ZrTaCN (P4/mmm)
functional: DFT (LDA)
density of states within about 0.2 eV of the Fermi level: 0.332 states/eV per atom
mean Fermi velocity: 8.659 10⁵ m/s